First-principles data

a-InGaZnO (In:Ga:Zn = 1:4:1), O atom (bonded to 2 In and 1 Ga at 1.85 to 2.17 Å), no defects, quench #1 | HSE06 on r2SCAN geometries (remark: such values missed their lab check; a learned potential made the glass) | C_Q (e²qQ/h) of ¹⁷O 6.11 MHz